| Compound | Symmetry | Functional | Formation energy [eV/atom] |
|---|---|---|---|
| Fe2GeS4 | I-42m | DFT (r2SCAN) | -0.50 |
| Na2Li2SSe | P4mm | PET-OMat-S (machine-learned potential) | -1.20 |
| NaAgMgSiTe4 | I-4 | DFT (r2SCAN) | -0.55 |
| GaSc2AlN4 | Cm | hybrid DFT (HSE06) | -1.32 |